DFT results

orthorhombic SnSi₂CGe₂ (Imm2, No. 44) was studied in PBE, where its DOS near EF (about ±0.2 eV) equals 0.232 states/eV per atom.
Within PBE, a film with its surfaces parallel to the (001) planes of NiAl₂ (thickness ≈ 12 Å, indexed as {001} in the underlying tetragonal cell, Sn substituted for the outermost Al) (remark: doubtful) is found to have a DOS near EF (about ±0.2 eV) of 0.315 states/eV per atom.
Within vdW-DF-cx, a (100)-oriented surface of D0a TaNi₃ (4.2 Å thick) is found to have a DOS near EF (about ±0.2 eV) of 0.730 states/eV per atom.
Within PW91, a (110)-oriented surface of tetragonal Li₂CaSi (P4/mmm, No. 123) (7.5 Å thick) (remark: doubtful) is found to have a DOS near EF (about ±0.2 eV) of 0.657 states/eV per atom.